Simulation summary

Formula; Space group; Theory; Remark; Formation energy [eV/atom]
orthorhombic AlAu₂Ba₆; #69; HSE06; doubtful: it includes the strain energy of another functional's geometry; -0.35
YTiPd6; Pmm2; MS-PBEl; doubtful: it includes the strain energy of another functional's geometry; -0.69
tetragonal AgCuNaPS₄; #82; PET-OMat-S (machine-learned potential); -; -0.47
hexagonal GaMnLa₃S₇; #173; r2SCAN+rVV10; not the ground state; -2.06